{"formula": "rhombohedral Ru3Co3Ni intermetallic", "sg": "R3m", "case": "+3% uniaxial strain along [0001], other dimensions held", "xc": "DFT-PBEsol", "magnetic moment [μB per atom]": 0.70}